transition-state theory on CCSD(T)//PBE0-D3(BJ) predicts that the gas-phase reaction InCl2(OEt) → InHCl2 + MeCHO (remark: not checked against measurements) has a log10 of the high-pressure rate constant in s⁻¹ (200 °C) of -0.7, a log10 of the high-pressure rate constant in s⁻¹ (300 °C) of 1.7 and a log10 of the high-pressure rate constant in s⁻¹ (400 °C) of 3.5.
transition-state theory on optB88-vdW//r2SCAN+rVV10 predicts that a full inhibitor layer of imidazole (bound by imidazole → imidazole*) on amorphous Al2O3 with 7.2 OH per nm² (1.11 nm² cell, 1.8 molecules per nm²) (remark: r2SCAN+rVV10 missed its lab check on layers' densities and losses; one more molecule would fit; one patch of a glass that a learned potential made; the slab has a lower form) has a log10 of the rate constant of molecular desorption in s⁻¹ (150 °C) of 6.0, a log10 of the rate constant of molecular desorption in s⁻¹ (250 °C) of 8.2, a log10 of the rate constant of molecular desorption in s⁻¹ (350 °C) of 9.6 and a log10 of the rate constant of molecular desorption in s⁻¹ (450 °C) of 10.6.
PBEsol (partly with r2SCAN force constants) + T-matrix and Boltzmann transport gives arsenic at the zinc position in ZnO (direction-averaged, q = +3, n_def = 1e20 cm⁻³, carrier-phonon scattering not included) (remark: the same calculation in r2SCAN missed its lab check on dopants that give free carriers; the defect's scattering is probably a little low) a lattice thermal conductivity at 200 K of 37.3 W/(m K), a lattice thermal conductivity at 400 K of 19.7 W/(m K) and a lattice thermal conductivity at 600 K of 13.3 W/(m K).
LAK on r2SCAN geometries gives an O atom (bonded to 2 In and 2 Zn; 3.16 Å from the defect) at an O vacancy (charge +2; the missing O was bonded to 2 In and 1 Zn; nearest metals In at 2.1 Å, Zn at 2.2 Å, In at 2.3 Å, Zn at 2.9 Å and In at 2.9 Å) in a-InZnO (In:Zn = 1:1) (remark: such values missed their lab check; a learned potential made the glass) a quadrupole coupling C_Q of ¹⁷O of -2.86 MHz.
B2GP-PLYP-D3(BJ)//ωB97X-D3(BJ) predicts that neutral loss of O2CH on electron ionization of gaseous SiF3(O2CH) (products: SiF3⁺ + O2CH + 2 e⁻) (remark: not checked against measurements) has a thermochemical threshold energy at 0 K of 14.64 eV.
HSE06 predicts that P42/nmc tetragonal Hf0.5Zr0.5O2:(Gd,F), Gd on 3.12% of cation sites, F on 1.56% of anion sites (0 GPa, Zr16Hf15GdO63F quasirandom supercell, single configuration) (remark: not checked against measurements; 4f levels left out) has a computed band gap (counting any defect levels) of 6.0 eV.
r2SCAN+rVV10 predicts that the reaction C4H9S* → C4H8 + S* + H* at a full inhibitor layer of butanethiol (bound by BuSH + OH* → C4H9S* + H2O; 3.3 per nm²) on amorphous HfO2 surface with an OH density of 6.7 nm⁻² (1.19 nm² supercell) (remark: one patch of a glass that a learned potential made) has a length of the new H-O bond in the product of 0.97 Å.
a collision-limit estimate on CCSD(T)//PBE0-D3(BJ) predicts that the gas-phase reaction TiI4 → TiI3 + I (remark: not checked against measurements) has a log10 of an upper bound on the high-pressure rate constant in s⁻¹ (200 °C) of -9.8, a log10 of an upper bound on the high-pressure rate constant in s⁻¹ (300 °C) of -5.0 and a log10 of an upper bound on the high-pressure rate constant in s⁻¹ (400 °C) of -1.6.
r2SCAN+rVV10 predicts that polar orthorhombic (Pca21) ZrO2 with Gd on 3.12% of the cation sites and F on 1.56% of the anion sites (zero pressure, single Zr31GdO63F SQS realization, uniform (no nucleation or domain walls) switching via Pbcm with through-plane O displacement past the cations) (remark: not checked against measurements) has a switching barrier of 126.8 meV per formula unit, an energy of the reversed state relative to the start, with the dopants left in place of -0.1 meV per formula unit and a spontaneous polarization (half the charge switched along c) of 65.4 μC/cm².
HISS gives interstitial H in amorphous In-Ga oxide (In:Ga = 1:2) (remark: a learned potential made the glass; not checked against measurements; in r2SCAN it would probably ionise first at some sites) a standard deviation over sites of the lowest single-hop barrier (charge -1, H moves among the metals) of 0.42 eV.
transition-state theory on r2SCAN+rVV10 gives H2O adsorbed on a full inhibitor layer of hexafluoroacetylacetone (enol) (bound by Hhfac + NH2* → C5HO2F6* + NH3; 1.7 per nm²) on amorphous Si3N4 with 4.3 NH2 and 4.3 NH per nm² (1.16 nm² cell) (remark: this method missed its lab check on layers' densities and losses; one patch of a glass that a learned potential made; the slab has a lower form) a Arrhenius activation energy of molecular desorption (250 °C) of 0.26 eV, a log10 of the prefactor of molecular desorption in s⁻¹ (250 °C) of 15.1, a log10 of the rate constant of molecular desorption in s⁻¹ (150 °C) of 12.0, a log10 of the rate constant of molecular desorption in s⁻¹ (250 °C) of 12.6 and a log10 of the rate constant of molecular desorption in s⁻¹ (350 °C) of 13.0.
ωB97X-D3(BJ) gives gaseous MgCpBr (name: bromo(cyclopentadienyl)magnesium) a zero-point energy of 2.328 eV.
rev-vdW-DF2 on r2SCAN+rVV10 geometries predicts that one K atom on suspended single-layer 1H-WSe2 with two vertically aligned Se vacancies, one per face (remark: the same calculation in r2SCAN+rVV10 missed its lab check) has a binding energy (at its deepest site, against the free atom, positive if bound) of 2.06 eV and an energy relative to an adatom on the pristine sheet (at its deepest site) of -1.17 eV.
ωB97M-V//r2SCAN+rVV10 gives the etch reaction MgCl2(s) + TMEDA(g) → MgCl2(TMEDA)(g) (TMEDA = tetramethylethylenediamine) of bulk solid MgCl2 (R-3m) (remark: only r2SCAN+rVV10 has a lab check's verdict) an overall reaction energy per atom removed of 0.30 eV.
r²SCAN predicts that an O atom (bonded to 4 In; 3.68 Å from the defect) at an O vacancy (charge +2; the missing O was bonded to 3 In; nearest metals In at 2.2 Å, In at 2.3 Å, In at 2.3 Å, In at 3.6 Å and In at 3.6 Å) in amorphous In-Ga oxide (In:Ga = 3:1) (remark: such values missed their lab check; a learned potential made the glass; the sign means little, as η is near 1) has a quadrupole coupling C_Q of ¹⁷O of -3.61 MHz and a field-gradient asymmetry η of 0.92.
r²SCAN gives AlNi (Pm-3m, #221) (pulled along [100] under a steady isostatic pressure of 8 GPa, otherwise free to deform, stress and strain zeroed after pressurization) a transverse strain (perpendicular to the load and to [010], at 1% tensile strain) of -0.4 %, a transverse strain (perpendicular to the load and to [010], at 2.5% tensile strain) of -1.0 %, a transverse strain (perpendicular to the load and to [010], at 5% tensile strain) of -1.9 %, a transverse strain (perpendicular to the load and to [010], at 7.5% tensile strain) of -2.9 %, a transverse strain (perpendicular to the load and to [010], at 10% tensile strain) of -3.8 % and a transverse strain (perpendicular to the load and to [010], at 12.5% tensile strain) of -4.7 %.
ωB97X-D3(BJ) predicts that gaseous TaPhF4⁻ (doublet, anion of: tetrafluoro(phenyl)tantalum) has a Hirshfeld charge on the Ta atom of 0.67 e, a Hirshfeld charge on the phenyl ligand of -0.44 e, a least positive Hirshfeld charge on one F atom of -0.31 e, a most positive Hirshfeld charge on one F atom of -0.30 e, a Hirshfeld spin population on the Ta atom of 0.59 and a Hirshfeld spin population on the phenyl ligand of 0.30.
ωB97M-V//ωB97X-D3(BJ) predicts that the gas-phase dissociative electron attachment e⁻ + NbF5(PH3) → NbF4(PH3)⁻ + F (remark: not checked against measurements; a ground state's spin is unsure) has a thermochemical threshold energy at 0 K of 3.99 eV.
a collision-limit estimate on ωB97M-V//PBE0-D3(BJ) predicts that the gas-phase reaction ZrF4(py) → ZrF4 + pyridine (py: pyridine) (remark: not checked against measurements) has a log10 of an upper bound on the high-pressure rate constant in s⁻¹ (200 °C) of 6.3, a log10 of an upper bound on the high-pressure rate constant in s⁻¹ (300 °C) of 8.3 and a log10 of an upper bound on the high-pressure rate constant in s⁻¹ (400 °C) of 9.7.
a collision-limit estimate on ωB97M(2)//PBE0-D3(BJ) predicts that the gas-phase reaction GaH2I → GaHI + H (remark: not checked against measurements) has a log10 of an upper bound on the high-pressure rate constant in s⁻¹ (200 °C) of -18.8, a log10 of an upper bound on the high-pressure rate constant in s⁻¹ (300 °C) of -12.6 and a log10 of an upper bound on the high-pressure rate constant in s⁻¹ (400 °C) of -8.2.
r2SCAN+rVV10 predicts that the reaction O-GaMe2* + H → O-GaMe(CH2)* + H2 (hydrogen abstraction by a radical; following O-H* + GaMe3 → O-GaMe2* + CH4; the grafted Ga is bonded to one O and one OH of the surface) on OH-terminated α-cristobalite SiO2(101) with 4.9 OH nm⁻² as single silanols (1.63 nm² supercell) (remark: charges from the smooth valence density) has a Bader charge of the reacting C atom at the transition state of -0.44 e.
r2SCAN+rVV10 predicts that tetragonal (P4mm) BaTiO3(001) sandwiched between RuO2-terminated SrRuO3(001) electrodes under short-circuit conditions (25 cation layers, BaO-terminated, cubic perovskite SrRuO3 strained to match the film, abrupt interfaces, single domain) (remark: not checked against measurements) has a lower principal strain of the electrode to fit the film (positive if tensile) of 1.2 % and a higher principal strain of the electrode to fit the film (positive if tensile) of 1.2 %.
HISS gives interstitial H in a non-crystalline In-Ga-Zn mixed oxide (In:Ga:Zn = 3:2:1 by moles of metal) (174-atom supercell, sample 7) (remark: a learned potential made the glass; the activation energy is too high, to judge by measurements) a long-range migration barrier from the deepest site (charge +1) of 1.45 eV.
DD-PBE0 predicts that amorphous indium gallium oxide (In:Ga = 1:5 in atomic ratio) with interstitial oxygen (at a site where it rests at charge 0 as a peroxide ion, with O bonded to Ga at 1.96 Å, Ga at 1.98 Å, and O bonded to In at 2.06 Å, In at 2.26 Å, Fermi level at the conduction band minimum, against ½O2) (remark: a learned potential made the glass; not checked against measurements, and a related check on crystals missed; one site in one model) has a formation energy (charge 0) of 1.08 eV and a formation energy (charge -2) of -2.76 eV.
scalar-relativistic Hartree-Fock predicts that a single gas-phase pair of neutral F and Ni atoms (lowest-lying state found, measured from the free-atom dissociation limit) (remark: not checked against measurements) has an interaction energy (1.5 Å apart) of -1.008 eV.
rev-vdW-DF2//r2SCAN+rVV10 gives the ligand transfer F* + CCl4 → Cl* + CFCl3, which hands Cl to a top Ga atom (originally bonded to 3 F and 2 O) on F-terminated β-Ga2O3(010) (11.6 F/nm²) (1.37 nm² surface cell) (remark: not checked against measurements; the surface is metastable, as it has a lower form) an adsorption energy before reaction (negative if bound) of -0.47 eV and a reaction energy (from the separated reactants to the adsorbed products, before desorption) of -0.41 eV.
B2GP-PLYP-D3(BJ)//ωB97X-D3(BJ) predicts that the gas-phase DEA reaction AlCl2(AsH3) + e⁻ → AlCl(AsH3)⁻ + Cl (remark: not checked against measurements) has a thermochemical threshold energy at 0 K of 3.14 eV.
r²SCAN predicts that nickel at an interstitial site in cubic diamond (C) has a distance from the Ni atom to its nearest neighbour, C (charge +1) of 1.65 Å and a distance from the Ni atom to its nearest neighbour, C (charge 0) of 1.71 Å.
LAK on r2SCAN geometries predicts that an O atom (bonded to 3 In; to 4 In without the defect; 2.94 Å from the defect) at an O vacancy holding two H (charge +2; as one H on metal and a hydroxyl; the missing O was bonded to 3 In; nearest metals In at 2.1 Å, In at 2.5 Å, Zn at 2.8 Å, In at 2.9 Å and Zn at 3.4 Å) in amorphous In-Ga-Zn-O (In:Ga:Zn = 4:2:3) (remark: such values missed their lab check; a learned potential made the glass; the sign means little, as η is near 1) has a quadrupole coupling C_Q of ¹⁷O of -2.43 MHz.
ωB97M-V//ωB97X-D3(BJ) gives electron-impact ion-pair formation from gas-phase CF3Br giving CF3⁺ and Br⁻ (remark: not checked against measurements) a thermochemical threshold energy at 0 K of 8.66 eV.
HSE06+rVV10 on r2SCAN+rVV10 geometries predicts that individual Cu atom on a free-standing 1H-MoS2 membrane with a single-atom Mo vacancy (remark: the same calculation in r2SCAN+rVV10 missed its lab check; the saddle is unconfirmed) has an energy relative to the free atom (at the transition state for passing through) of -5.17 eV and an energy relative to an adatom on the pristine sheet (at the transition state for passing through) of -3.80 eV.
ωB97M-V/SMD//B3LYP-D4 predicts that the first intermediate in the aqueous cleavage of the Si-Si bond of SiH3-SiH3 (a cluster model of silicon) by water (helped by NH3) (3 further explicit waters, etchant at 1 mol/L, associative path; at this point: adduct) has a Si-Si Wiberg bond order (bond to the leaving group) of 0.97, an intrinsic atomic orbital charge on the central Si of 0.53 e, an intrinsic atomic orbital charge on the leaving Si of 0.32 e and a Si-O Wiberg bond order (new bond) of 0.34.